{"compound": "Ag2Al2SSe3", "space_group": "C2, No. 5", "method": "LDA", "mean atomic volume [Å³/atom]": 22.5}
{"compound": "Sc4Zr2Bi2ON", "space_group": "I4/mmm, No. 139", "method": "PBEsol", "formation energy from the elements [eV per atom]": -1.17}